Simulation summary

Compound  Symmetry  Theory  Result
tetragonal intermetallic Y$_8$Al  I4/mmm  DFT (PBEsol)  C33 61.09 GPa; C44 30.41 GPa; Poisson's ratio (Voigt–Reuss–Hill average) 0.291; polycrystalline longitudinal sound velocity 3.951 km/s; isotropic aggregate V$_S$ 2.146 km/s; Debye temperature Θ$_D$ from the average sound velocity 232.3 K
Ba2Pt3Cu  R-3m  DFT (r2SCAN)  C33 154.6 GPa; C44 25.35 GPa; Poisson's ratio (Voigt–Reuss–Hill average) 0.344; polycrystalline longitudinal sound velocity 3.435 km/s; isotropic aggregate V$_S$ 1.674 km/s; Debye temperature Θ$_D$ from the average sound velocity 203.2 K
Pt5NiGeSi2  I-4m2  DFT (PBEsol)  C33 240.2 GPa; C44 58.24 GPa; Poisson's ratio (Voigt–Reuss–Hill average) 0.359; polycrystalline longitudinal sound velocity 4.581 km/s; isotropic aggregate V$_S$ 2.151 km/s; Debye temperature Θ$_D$ from the average sound velocity 290.9 K
tetragonal intermetallic Mg$_2$HfGa$_5$  I4/mmm  DFT (PBEsol)  C33 130.9 GPa; C44 19.75 GPa; Poisson's ratio (Voigt–Reuss–Hill average) 0.312; polycrystalline longitudinal sound velocity 4.201 km/s; isotropic aggregate V$_S$ 2.197 km/s; Debye temperature Θ$_D$ from the average sound velocity 283.7 K
tetragonal niobium tungsten silicide (Nb$_2$WSi$_2$)  P4/mbm  DFT (r2SCAN)  C33 312.6 GPa; C44 158.6 GPa; Poisson's ratio (Voigt–Reuss–Hill average) 0.252; polycrystalline longitudinal sound velocity 6.617 km/s; isotropic aggregate V$_S$ 3.811 km/s; Debye temperature Θ$_D$ from the average sound velocity 507.8 K
Y8C3NSe4  R-3m  DFT (PBEsol)  C33 200.1 GPa; C44 84.67 GPa; Poisson's ratio (Voigt–Reuss–Hill average) 0.220
In2Ga2AlAs5  I-4m2  DFT (PBEsol)  C33 94.91 GPa; C44 43.96 GPa; Poisson's ratio (Voigt–Reuss–Hill average) 0.272; Vickers hardness (empirical model) 5.183 GPa; polycrystalline longitudinal sound velocity 4.604 km/s; isotropic aggregate V$_S$ 2.578 km/s
tetragonal Sc$_2$AsSb  P4/mmm  DFT (PBEsol)  C33 188.3 GPa; C44 31.14 GPa; Poisson's ratio (Voigt–Reuss–Hill average) 0.259; polycrystalline longitudinal sound velocity 5.154 km/s; isotropic aggregate V$_S$ 2.938 km/s; Debye temperature Θ$_D$ from the average sound velocity 345.9 K
tetragonal intermetallic NbRu$_2$RhAl$_2$  P4mm  DFT (PBEsol)  C33 336.1 GPa; C44 105.3 GPa; Poisson's ratio (Voigt–Reuss–Hill average) 0.312; polycrystalline longitudinal sound velocity 6.237 km/s; isotropic aggregate V$_S$ 3.261 km/s; Debye temperature Θ$_D$ from the average sound velocity 450.4 K
MgTa4Rh5  P4/mmm  DFT (PBEsol)  C33 289.3 GPa; C44 107.0 GPa; Poisson's ratio (Voigt–Reuss–Hill average) 0.338; polycrystalline longitudinal sound velocity 4.749 km/s; isotropic aggregate V$_S$ 2.351 km/s; Debye temperature Θ$_D$ from the average sound velocity 316.5 K
Ta3NbS8  R-3m  rVV10  C33 55.40 GPa; C44 5.25 GPa; maximum zone-centre phonon frequency ω$_{max}$ of the modelled cell 359.6 cm^-1; enthalpy of mixing ΔH$_{mix}$ from the R$\bar{3}$m end members TaS$_2$ and NbS$_2$ -2.357 meV per atom; Poisson's ratio (Voigt–Reuss–Hill average) 0.299
tetragonal intermetallic TiWCu  P4/nmm  DFT (PBEsol)  C33 316.1 GPa; C44 86.96 GPa; Poisson's ratio (Voigt–Reuss–Hill average) 0.298; polycrystalline longitudinal sound velocity 5.297 km/s; isotropic aggregate V$_S$ 2.841 km/s; Debye temperature Θ$_D$ from the average sound velocity 389.0 K